We ran rev-vdW-DF2 on an ordered monolayer of the alcohol C12H26O (R-OH → RO* + ½ H2, R = dodecyl) on bare W(110) (4.72 molecules per nm², 1 per cell) (remark: this kind of calculation missed its lab check; such changes were mostly too negative) and found that its change in work function after coating (Δφ) is -2.38 eV. When zinc oxide (space group P63mc) (wurtzite structure, in shear on (10-10) along [-12-10], other stresses relaxed) is calculated with r2SCAN meta-GGA, the E_strain at shear strain γ = 1.4% is 0.3 meV atom⁻¹, the E_strain at shear strain γ = 3.5% is 1.8 meV atom⁻¹, the E_strain at shear strain γ = 7% is 7.3 meV atom⁻¹, the E_strain at shear strain γ = 10.5% is 16.2 meV atom⁻¹, the E_strain at shear strain γ = 14% is 28.3 meV atom⁻¹ and the E_strain at shear strain γ = 17.5% is 43.0 meV atom⁻¹. When nitrogen on the gallium site (NGa) in hexagonal gallium nitride (charge +1, spin 1/2, about C3v symmetry, nucleus: Ga with 4 N at 1.95 to 1.97 Å, 5.57 Å from the atom with the most spin) is calculated with PBEsol on HSE06 geometries (remark: the isotropic part lacks core polarization), the A_iso(⁶⁹Ga) is -4.27 MHz and the dipolar hyperfine coupling T(⁶⁹Ga) (A∥ = A_iso + 2T) is 0.30 MHz. When the solute Mo on the (100) surface of Cu (space group Fm-3m) (unreconstructed, with the step along [011], on the vicinal (9 -1 1) surface with terraces 11.4 Å wide, one Mo per 7.6 Å of step, with Mo attached to the step as an adatom) is calculated with RPBE on rescaled PBEsol geometries (remark: relaxed with another moment than this method's), the atomic magnetic moment of molybdenum is 3.2 Bohr magnetons. We ran DD-PBE0 on one Cl atom replacing one O atom in amorphous In-Ga-Zn oxide (In:Ga:Zn atomic ratio 1:3:6) (mean over sites) (remark: a learned potential made the glass; not checked against measurements; some of its traps are shallow in r2SCAN, and may ionise in a larger cell) and found that its charge-state transition level (+1/-1) under the CBM is 0.05 eV. We ran RPBE on r2SCAN+rVV10 geometries on a short-circuited Ir(001)/BaTiO3(001)/Ir(001) capacitor with a tetragonal P4mm film (16 cation planes thick, ending in TiO2 below and BaO above, fcc Ir strained to fit the film, abrupt single-domain model) (remark: not checked against measurements) and found that its ΔE (Pup state minus P_down state) is -1.23 J/m². We ran r2SCAN meta-GGA on the fcc Rh(111) / C40 NbSi2(0001) junction (listed from the bottom up, matched at 3:1 surface cells, strained by up to 1.5%, close-packed rows parallel) (remark: this method missed its lab check; an idealized interface; it has moments that may be an artifact) and found that its Wad (NbSi2 on Rh) is 5.05 J/m². We ran scalar-relativistic ωB97M-V on an isolated pair of neutral Fe and As atoms (lowest electronic state found, relative to the separate atoms) (remark: not checked against measurements) and found that its interaction energy ΔE_int at 0.6 Å is 755.1 eV, its interaction energy ΔE_int at 0.7 Å is 450.2 eV, its interaction energy ΔE_int at 0.8 Å is 272.5 eV, its interaction energy ΔE_int at 0.9 Å is 165.4 eV, its interaction energy ΔE_int at 1 Å is 101.2 eV and its interaction energy ΔE_int at 1.1 Å is 62.58 eV. When gaseous [(AlMe2Cl)2]⁺ (doublet, cation of: chlorodimethylaluminium dimer) is calculated with ωB97X-D3(BJ), the R_Al–Al is 3.190 Å, the minimum interatomic separation between Al and C is 1.920 Å and the minimum interatomic separation between Al and Cl is 2.170 Å. We ran ωB97X-D3(BJ) on gaseous GaF2(NH2)⁺ (doublet, cation of: amidodifluorogallium) and found that its distance from central Ga to ligand F is 1.698 Å, its gallium–nitrogen distance is 1.996 Å, its bond angle ∠(F–Ga–F) is 144 deg and its fluorine–gallium–nitrogen angle is 108 deg. We ran r2SCAN meta-GGA on the carbon–carbon complex (CAl–CAl) in sapphire (alumina) (charge +2, Ci symmetry, local vibrational mode: the 2nd highest of 6, shared by the defect's C and C) (remark: its lab check passed, but had no case like this) and found that its harm. freq. is 1490 cm-1 and its harmonic frequency with both ¹²C atoms of the defect replaced by ¹³C is 1448 cm-1. When gaseous TiEtCl (name: chloro(ethyl)titanium) is calculated with binary-encounter-Bethe (BEB) theory on Hartree-Fock orbitals with an ωB97M-V threshold (remark: not checked against measurements; its ionization threshold is unsure; Hartree-Fock's electronic state may differ from DFT's), the total electron-impact ionization cross section at 8 eV is 0.0992 Å², the total electron-impact ionization cross section at 10 eV is 0.373 Å², the total electron-impact ionization cross section at 12 eV is 0.904 Å², the total electron-impact ionization cross section at 15 eV is 2.49 Å², the total electron-impact ionization cross section at 20 eV is 5.35 Å² and the total electron-impact ionization cross section at 30 eV is 9.16 Å². When Al,Ta-codoped polar orthorhombic Hf0.5Zr0.5O2 (Pca2₁) with 12.5% Al and 12.5% Ta on the cation sites (stress-free, one quasi-random Hf12Zr12Al4Ta4O64 cell, single domain, axis 1 the long one and 3 along the polarization as counted from fluorite) is calculated with r2SCAN meta-GGA (remark: not checked against measurements; the polar phase is strongly distorted), the elastic stiffness C44 is 61 GPa, the elastic stiffness C55 is 11 GPa and the elastic stiffness C66 is 67 GPa. When the reaction Si2H6(g) + H* → Si2H5* + H2(g) (exchange with a surface group; the molecule's Si atom gives one of its own H atoms to the leaving group, and takes the surface's) at a surface Si atom on (2×1) phase of H-covered Si(001) (2.36 nm² cell) is calculated with r2SCAN+rVV10, the ΔZPE‡ (transition state minus adsorbed state) is -0.12 eV, the change in the transition-state energy on including ZPE, versus separated reactants is -0.07 eV, the zero-point vibrational energy (ZPVE) correction to the adsorption energy of the reactant before it reacts is 0.04 eV and the zero-point vibrational contribution to the energy of reaction, from isolated reactants to isolated products is -0.10 eV. When an O atom (bonded to 1 In, 1 Ga and 1 Zn at 1.86 to 2.20 Å) in amorphous InGaZnO4 with a low mass density of 4.75 g cm⁻³ (defect-free, quenched sample 8) is calculated with r2SCAN with semicore states (remark: such values missed their lab check; a learned potential made the glass), the ¹⁷O C_Q is 4.49 MHz. When an O vacancy holding one H in amorphous In-Ga-Zn oxide (In:Ga:Zn = 5:1:6) (charge -1, with H bonded to Zn at 1.64 Å, In at 2.24 Å, and 2.61 Å from the nearest O) is calculated with r2SCAN meta-GGA (remark: a learned potential made the glass; this method's wavenumbers just missed their lab check), the highest-frequency H vibrational mode (harmonic) is 1438 cm-1 and the Bader charge of H is -0.47 e. We ran PBEsol on r2SCAN geometries on the inversion domain boundary of the type IDB* on (11-20) in cadmium selenide (space group P63mc) (after sliding sideways from the ideal structure) (remark: not checked against measurements) and found that its planar fault energy is 110 mJ/m². When a neutral Fe atom interacting with a neutral Nb atom in vacuum (lowest electronic state found, head-on collision, by centre-of-mass energy) is calculated with scalar-relativistic PBE0 (remark: not checked against measurements), the r_min at 1000 eV is 0.593 Å and the r_min at 3000 eV is 0.413 Å. We ran r2SCAN ΔSCF on r2SCAN+rVV10 geometries on an N atom (bonded to N, and to Ru of the surface) of intact adsorbed N2O on RuAl(110) (clean surface) (coverage 1.00 per nm²) (remark: its lab check passed, but had no case like this; at best metastable, as a reacted form is lower) and found that its N 1s core-electron binding energy (CEBE) from EF on a scale anchored to one measured line is 397.64 eV. When polar o-HfO2 with 50% of the cations replaced by Zr (stress-free, one quasi-random Hf16Zr16O64 cell, uniform polarization reversal through the tetragonal structure) is calculated with r2SCAN meta-GGA (remark: not checked against measurements), the polarization reversal barrier is 61.1 meV per formula unit, the energy of the polarization-reversed state with respect to the starting state, for a fixed dopant arrangement is -0.1 meV per formula unit and the half of the polarisation reversal 2P_s along the c-axis is 52.0 μC cm⁻². When In,Ta-codoped polar orthorhombic ZrO2 (Pca2₁) with 12.5% In and 12.5% Ta on the cation sites (stress-free, one quasi-random Zr24In4Ta4O64 cell, uniform polarization reversal through the tetragonal structure) is calculated with r2SCAN+rVV10, the mean anion–cation relative displacement is 0.564 Å and the mean effective charge of an anion over its switching displacement is -1.97 e. When a free-standing 1.87 nm thick (110) film of Ta (space group Im-3m) (8 atomic layers) is calculated with PBEsol on rescaled r2SCAN geometries (remark: this method missed its lab check on elements' work functions), the WF is 4.83 eV. When GB diffusion of H in the Σ5 (310)[001] symmetric tilt GB of fcc Rh is calculated with r2SCAN meta-GGA (remark: this method missed its lab check), the energy of the segregated solute minus that at its most stable site in bulk Rh is -0.36 eV. When H2 adsorbed on a full inhibitor layer of bis(dimethylamino)dimethylsilane (bound by SiMe2(NMe2)2 + H* → SiC4H12N* + C2H7N; 2.0 per nm²) on β-Si3N4(0001) with mixed OH/NH termination (6.0 and 6.0 groups per nm², respectively) (1.50 nm² cell) is calculated with rev-vdW-DF2//r2SCAN+rVV10 (remark: r2SCAN+rVV10 missed its lab check on layers' densities and losses; the slab has a lower form), the ΔE_ads for the molecularly adsorbed state (negative = stable) is -0.04 eV.